Simulation summary

Formula & System & Theory & Remark & Oxygen K-edge absorption threshold shift ΔE relative to the same atom in the absence of the defect [eV] & Shift of the intensity-weighted mean energy of the O K-edge absorption vs. the same atom with the defect absent [eV] \\
\hline
amorphous In-Zn-O with In:Zn = 1:1 & O atom (of a hydroxyl; neighbours Zn at 2.18 Å (which has 5 O), In at 2.24 Å (5 O), In at 2.25 Å (5 O); H at 0.986 Å; 0.99 Å from the defect) at interstitial H (charge +1; as a hydroxyl; nearest metals Zn at 2.3 Å, Zn at 2.3 Å, Zn at 2.6 Å, In at 2.6 Å and In at 2.8 Å) & LAK with a full core hole on r2SCAN geometries & such values missed their lab check; a learned potential made the glass & 1.82 & 1.15 \\